Task: estimate the MACE-MPA-0 (machine-learned potential) result for ZrPd2Cu (Pmmn) (remark: without LO-TO splitting).
Answer: highest phonon wavenumber at q = 0 (without LO–TO splitting) 195 cm⁻¹